Au2Pt3 in No. 166, +3% shear strain between [11-20] and [0001] by HSE06 → computed E_gap 0.00 eV